Calculations on a Cl atom (in AlCl2; bonded to Al, and to Ga of the surface; accepting an H bond from O) of the adsorbed product of the step O-H* + AlCl3 → O-AlCl2* + HCl on hydroxyl-covered β-Ga2O3(010) slab with 5.8 terminal and 5.8 bridging OH per nm² of surface (coverage 0.73 per nm²) with PBEsol ΔSCF on r²SCAN+rVV10 geometries (remark: not checked against measurements; the product may have lower forms) yield a core-level Cl 2p3/2 binding-energy shift (relative to Cl bonded to Al in gaseous AlCl3) of -2.46 eV.
Calculations on a Cl atom (bonded to Mo; one of 3 alike) of intact adsorbed MoCl5 on silylated SiO2 (α-cristobalite, (101) face) with 2.4 –OSi(CH₃)₃ and 2.4 residual OH per nm² (coverage 0.61 per nm²) with r²SCAN ΔSCF on r²SCAN+rVV10 geometries (remark: not checked against measurements; one of several forms of this termination; less sure, as electrons probably drifted into a level that the hole pulls down) yield a core-level Cl 2p3/2 binding-energy shift (relative to Cl bonded to H in gaseous HCl) of -3.11 eV and a final-state (screening) part of the Cl 2p3/2 shift (relative to Cl bonded to H in gaseous HCl) of -3.07 eV.
With r²SCAN ΔSCF on r²SCAN+rVV10 geometries, we obtain for a Cl atom (in Cl5Si2; bonded to Si; Cl-Si 2.04 Å; one of 2 alike) of the adsorbed product of the step O-H* + Si2Cl6 → O-Si(SiCl3)Cl2* + HCl (SiCl3 = trichlorosilyl) on OH-terminated m-HfO2(001) (7.6 bridging OH nm⁻²) (coverage 0.95 per nm²) (remark: not checked against measurements; the product may have lower forms) a core-level Cl 2p3/2 binding-energy shift (relative to Cl bonded to Si in gaseous Si2Cl6) of -1.87 eV, an initial-state part of the Cl 2p3/2 shift (relative to Cl bonded to Si in gaseous Si2Cl6) of -0.90 eV and a final-state (screening) part of the Cl 2p3/2 shift (relative to Cl bonded to Si in gaseous Si2Cl6) of -0.97 eV.
With RPBE ΔSCF on r²SCAN+rVV10 geometries, we obtain for a Cl atom (bonded to 3 Ru of the surface; one of 2 alike) of reacted SiMeCl3 (split into CH3ClSi (on O and Ru) and 2 × Cl (on Ru)) on Ru(0001), with a quarter layer of O in hcp hollows (2×2) (coverage 0.99 per nm²) (remark: not checked against measurements; other products may be lower) a core-level Cl 2p3/2 binding-energy shift (relative to Cl bonded to Si in gaseous SiMeCl3, after adding the adsorbate-free surface's work function) of -2.61 eV.
Calculations on a Cl atom (in Cl3Ti; bonded to Ti) of the adsorbed product of the step TiCl4 → TiCl3* + Cl* on bare Ir(111) surface (coverage 0.98 per nm²) with RPBE ΔSCF on r²SCAN+rVV10 geometries (remark: not checked against measurements; the product may have lower forms) yield a core-level Cl 2p3/2 binding-energy shift (relative to Cl bonded to Ti in gaseous TiCl4, after adding the adsorbate-free surface's work function) of -2.41 eV.
Calculations on a Cl atom (bonded to Al of the surface) of reacted WCl6 (split into Cl5OW (with O from the slab, on Al) and Cl (on Al)) on bare α-Al2O3(0001) (coverage 0.73 per nm²) with HSE06 ΔSCF on r²SCAN+rVV10 geometries (remark: not checked against measurements; other products may be lower) yield a core-level Cl 2p3/2 binding-energy shift (relative to Cl bonded to W in gaseous WCl6) of -1.86 eV.
With HSE06 ΔSCF on r²SCAN+rVV10 geometries, we obtain for a Cl atom (bonded to Ge of the surface; accepting an H bond from O) of reacted Cl2 (split into Cl (on Ge) and Cl (with no bond to the surface)) on OH/H-terminated Ge(100)-(2×1) (one of each per dimer, all OH on the same side of the dimer row) (coverage 0.78 per nm²) (remark: not checked against measurements; other products may be lower) a core-level Cl 2p3/2 binding-energy shift (relative to Cl bonded to Cl in gaseous Cl2) of -4.51 eV.
With PBEsol ΔSCF on r²SCAN+rVV10 geometries, we obtain for a Cl atom (bonded to 2 In of the surface) of reacted HfCl4 (split into Cl3Hf (on In and O) and Cl (on In)) on bare bixbyite In2O3(111) (coverage 0.56 per nm²) (remark: not checked against measurements; other products may be lower) a core-level Cl 2p3/2 binding-energy shift (relative to Cl bonded to Hf in gaseous HfCl4) of -2.77 eV.
With r²SCAN ΔSCF on r²SCAN+rVV10 geometries, we obtain for a Cl atom (in Cl2Ti; bonded to Ti; one of 2 alike) of the adsorbed product of the step TiCl3* → TiCl2* + Cl* (earlier: TiCl4 dissociates at its bond to Cl) on bare Pt(111) surface (coverage 0.94 per nm²) (remark: not checked against measurements; the program warned about the relaxation's electronic state; the product may have lower forms) a core-level Cl 2p3/2 binding-energy shift (relative to Cl bonded to Ti in gaseous TiCl4, after adding the adsorbate-free surface's work function) of -2.34 eV, an initial-state part of the Cl 2p3/2 shift (relative to Cl bonded to Ti in gaseous TiCl4, after adding the adsorbate-free surface's work function) of -0.18 eV and a final-state (screening) part of the Cl 2p3/2 shift (relative to Cl bonded to Ti in gaseous TiCl4, after adding the adsorbate-free surface's work function) of -2.16 eV.
With HSE06 ΔSCF on r²SCAN+rVV10 geometries, we obtain for a Cl atom (in Cl3Si; bonded to Si; one of 3 alike) of the adsorbed product of the step SiCl3* → SiCl2* + Cl* (earlier: Si2Cl6 dissociates at its bond to SiCl3; SiCl3 = trichlorosilyl) on bare Si(100), with buckled dimers (p(2×2)) (coverage 0.85 per nm²) (remark: not checked against measurements; the product may have lower forms) a core-level Cl 2p3/2 binding-energy shift (relative to Cl bonded to Si in gaseous Si2Cl6) of -1.80 eV.